DFT results

alpha-Al2O3 in R-3c, Si on Al's site next to Si on Al's site, charge -1, spin 1/2, about C3 symmetry, nucleus: O with 4 Al at 1.87 to 1.98 Å, 2.69 Å from the atom with the most spin, mean of 3 alike
functional: DD-PBE0 on HSE06 geometries
remark: this charge is never the stable one
¹⁷O isotropic hyperfine coupling constant: -54.5 MHz
anisotropic ¹⁷O hyperfine coupling constant b (A∥ = a + 2b): -7.74 MHz
e²qQ/h for ¹⁷O: 2.28 MHz
local spin population from Voronoi analysis: 0.063 electrons

monoclinic HfO₂, (Sn_Hf + Sn_Hf) complex, charge -1, spin 1/2, about C1 symmetry, nucleus: O with 3 Hf at 2.12 to 2.20 Å and 1 Sn at 2.36 Å, 2.36 Å from the atom with the most spin
functional: PBEsol on HSE06 geometries
remark: this charge is never the stable one
¹⁷O isotropic hyperfine coupling constant: -45.4 MHz
anisotropic ¹⁷O hyperfine coupling constant b (A∥ = a + 2b): -7.91 MHz
local spin population from Voronoi analysis: 0.067 electrons

baddeleyite (ZrO₂), (La_Zr + N_O) complex, charge +1, spin 1/2, on the O site with 3 Zr at a mean 2.09 Å, about C1 symmetry, nucleus: O with 1 N at 1.38 Å and 3 Zr at 2.29 to 2.33 Å, 1.38 Å from the atom with the most spin
functional: r2SCAN on HSE06 geometries
remark: in a test radical the isotropic part was over 25% off the all-electron value
¹⁷O isotropic hyperfine coupling constant: -24.4 MHz
anisotropic ¹⁷O hyperfine coupling constant b (A∥ = a + 2b): -23.1 MHz